DFT results

* isolated system of one neutral molybdenum atom and one neutral barium atom, energies in the center-of-mass system, collision at zero impact parameter, lowest state found: scalar-relativistic LDA (remark: not checked against measurements) distance of closest approach (at 1 eV) 1.947 Å, distance of closest approach (at 3 eV) 1.862 Å, distance of closest approach (at 10 eV) 1.699 Å, distance of closest approach (at 30 eV) 1.495 Å, distance of closest approach (at 100 eV) 1.227 Å, distance of closest approach (at 300 eV) 0.970 Å
* isolated system of one neutral helium atom and one neutral hafnium atom, energies in the center-of-mass system, collision at zero impact parameter, lowest state found: scalar-relativistic ωB97M-V (remark: not checked against measurements; lacks spin-orbit coupling, which matters here) distance of closest approach (at 1 eV) 1.732 Å, distance of closest approach (at 3 eV) 1.453 Å, distance of closest approach (at 10 eV) 1.181 Å, distance of closest approach (at 30 eV) 0.927 Å, distance of closest approach (at 100 eV) 0.662 Å
* isolated system of one neutral antimony atom and one neutral thallium atom, energies in the center-of-mass system, collision at zero impact parameter, lowest state found: scalar-relativistic MP2 (remark: not checked against measurements; lacks spin-orbit coupling, which matters here) distance of closest approach (at 1 eV) 2.157 Å, distance of closest approach (at 3 eV) 2.015 Å, distance of closest approach (at 10 eV) 1.797 Å, distance of closest approach (at 30 eV) 1.559 Å, distance of closest approach (at 100 eV) 1.284 Å
* isolated system of one neutral lithium atom and one neutral sodium atom, energies in the center-of-mass system, collision at zero impact parameter, lowest state found: scalar-relativistic PBE0 (remark: not checked against measurements) distance of closest approach (at 1000 eV) 0.1811 Å, distance of closest approach (at 3000 eV) 0.0927 Å
* isolated system of one neutral rhenium atom and one neutral gold atom, energies in the center-of-mass system, collision at zero impact parameter, lowest state found: scalar-relativistic ωB97M-V (remark: not checked against measurements) distance of closest approach (at 1000 eV) 0.777 Å, distance of closest approach (at 3000 eV) 0.588 Å
* isolated system of one neutral carbon atom and one neutral copper atom, energies in the center-of-mass system, collision at zero impact parameter, lowest state found: scalar-relativistic Hartree-Fock (remark: not checked against measurements) distance of closest approach (at 1000 eV) 0.3471 Å, distance of closest approach (at 3000 eV) 0.2143 Å
* isolated system of one neutral nitrogen atom and one neutral sodium atom, energies in the center-of-mass system, collision at zero impact parameter, lowest state found: scalar-relativistic r²SCAN (remark: not checked against measurements) distance of closest approach (at 1 eV) 1.616 Å, distance of closest approach (at 3 eV) 1.474 Å, distance of closest approach (at 10 eV) 1.194 Å, distance of closest approach (at 30 eV) 0.895 Å, distance of closest approach (at 100 eV) 0.639 Å, distance of closest approach (at 300 eV) 0.4516 Å
* isolated system of one neutral carbon atom and one neutral technetium atom, energies in the center-of-mass system, collision at zero impact parameter, lowest state found: scalar-relativistic PBE0 (remark: not checked against measurements) distance of closest approach (at 1000 eV) 0.4013 Å, distance of closest approach (at 3000 eV) 0.2581 Å
* an isolated pair of neutral O and Pt atoms, lowest electronic state found, head-on collision, by centre-of-mass energy: scalar-relativistic CCSD(T) (remark: not checked against measurements) distance of closest approach (at 300 eV) 0.689 Å, distance of closest approach (at 1000 eV) 0.4899 Å, distance of closest approach (at 3000 eV) 0.3316 Å
* isolated system of one neutral germanium atom and one neutral rubidium atom, energies in the center-of-mass system, collision at zero impact parameter, lowest state found: scalar-relativistic ωB97M-V (remark: not checked against measurements) distance of closest approach (at 1 eV) 2.267 Å, distance of closest approach (at 3 eV) 2.036 Å, distance of closest approach (at 10 eV) 1.710 Å, distance of closest approach (at 30 eV) 1.410 Å, distance of closest approach (at 100 eV) 1.095 Å, distance of closest approach (at 300 eV) 0.834 Å
* isolated system of one neutral sodium atom and one neutral selenium atom, energies in the center-of-mass system, collision at zero impact parameter, lowest state found: scalar-relativistic LDA (remark: not checked against measurements) distance of closest approach (at 1000 eV) 0.4529 Å, distance of closest approach (at 3000 eV) 0.2987 Å
* isolated system of one neutral lithium atom and one neutral lead atom, energies in the center-of-mass system, collision at zero impact parameter, lowest state found: scalar-relativistic Hartree-Fock (remark: not checked against measurements) distance of closest approach (at 300 eV) 0.568 Å, distance of closest approach (at 1000 eV) 0.3673 Å, distance of closest approach (at 3000 eV) 0.2284 Å
* isolated system of one neutral phosphorus atom and one neutral cadmium atom, energies in the center-of-mass system, collision at zero impact parameter, lowest state found: scalar-relativistic Hartree-Fock (remark: not checked against measurements) distance of closest approach (at 1000 eV) 0.552 Å, distance of closest approach (at 3000 eV) 0.3752 Å
* isolated system of one neutral osmium atom and one neutral lead atom, energies in the center-of-mass system, collision at zero impact parameter, lowest state found: scalar-relativistic ωB97M-V (remark: not checked against measurements; lacks spin-orbit coupling, which matters here) distance of closest approach (at 1 eV) 2.050 Å, distance of closest approach (at 3 eV) 1.968 Å, distance of closest approach (at 10 eV) 1.803 Å, distance of closest approach (at 30 eV) 1.580 Å, distance of closest approach (at 100 eV) 1.297 Å
* isolated system of one neutral neon atom and one neutral antimony atom, energies in the center-of-mass system, collision at zero impact parameter, lowest state found: scalar-relativistic r²SCAN (remark: not checked against measurements) distance of closest approach (at 1 eV) 2.303 Å, distance of closest approach (at 3 eV) 1.917 Å, distance of closest approach (at 10 eV) 1.509 Å, distance of closest approach (at 30 eV) 1.239 Å, distance of closest approach (at 100 eV) 0.977 Å, distance of closest approach (at 300 eV) 0.732 Å
* an isolated pair of neutral Ti and Y atoms, lowest electronic state found, head-on collision, by centre-of-mass energy: scalar-relativistic PBE0 (remark: not checked against measurements) distance of closest approach (at 1000 eV) 0.570 Å, distance of closest approach (at 3000 eV) 0.3913 Å
* isolated system of one neutral fluorine atom and one neutral tungsten atom, energies in the center-of-mass system, collision at zero impact parameter, lowest state found: scalar-relativistic MP2 (remark: not checked against measurements; lacks spin-orbit coupling, which matters here) distance of closest approach (at 1 eV) 1.409 Å, distance of closest approach (at 3 eV) 1.363 Å, distance of closest approach (at 10 eV) 1.256 Å, distance of closest approach (at 30 eV) 1.101 Å, distance of closest approach (at 100 eV) 0.888 Å
* isolated system of one neutral krypton atom and one neutral rhodium atom, energies in the center-of-mass system, collision at zero impact parameter, lowest state found: scalar-relativistic Hartree-Fock (remark: not checked against measurements) distance of closest approach (at 1000 eV) 0.653 Å, distance of closest approach (at 3000 eV) 0.4662 Å
* isolated system of one neutral zinc atom and one neutral bromine atom, energies in the center-of-mass system, collision at zero impact parameter, lowest state found: scalar-relativistic PBE0 (remark: not checked against measurements) distance of closest approach (at 1000 eV) 0.588 Å, distance of closest approach (at 3000 eV) 0.409 Å
* isolated system of one neutral sulfur atom and one neutral barium atom, energies in the center-of-mass system, collision at zero impact parameter, lowest state found: scalar-relativistic PBE0 (remark: not checked against measurements) distance of closest approach (at 1000 eV) 0.584 Å, distance of closest approach (at 3000 eV) 0.3941 Å
* isolated system of one neutral oxygen atom and one neutral lanthanum atom, energies in the center-of-mass system, collision at zero impact parameter, lowest state found: scalar-relativistic ωB97M-V (remark: not checked against measurements; the basis may hold a barely bound electron too tightly) distance of closest approach (at 3000 eV) 0.3124 Å
* isolated system of one neutral carbon atom and one neutral potassium atom, energies in the center-of-mass system, collision at zero impact parameter, lowest state found: scalar-relativistic r²SCAN (remark: not checked against measurements) distance of closest approach (at 1 eV) 1.704 Å, distance of closest approach (at 3 eV) 1.508 Å, distance of closest approach (at 10 eV) 1.210 Å, distance of closest approach (at 30 eV) 0.972 Å, distance of closest approach (at 100 eV) 0.740 Å, distance of closest approach (at 300 eV) 0.518 Å
* isolated system of one neutral rubidium atom and one neutral mercury atom, energies in the center-of-mass system, collision at zero impact parameter, lowest state found: scalar-relativistic ωB97M-V (remark: not checked against measurements) distance of closest approach (at 1 eV) 2.682 Å, distance of closest approach (at 3 eV) 2.309 Å, distance of closest approach (at 10 eV) 1.885 Å, distance of closest approach (at 30 eV) 1.548 Å, distance of closest approach (at 100 eV) 1.226 Å, distance of closest approach (at 300 eV) 0.969 Å
* an isolated pair of neutral Be and Rh atoms, lowest electronic state found, head-on collision, by centre-of-mass energy: scalar-relativistic LDA (remark: not checked against measurements) distance of closest approach (at 1 eV) 1.358 Å, distance of closest approach (at 3 eV) 1.294 Å, distance of closest approach (at 10 eV) 1.145 Å, distance of closest approach (at 30 eV) 0.964 Å, distance of closest approach (at 100 eV) 0.746 Å, distance of closest approach (at 300 eV) 0.542 Å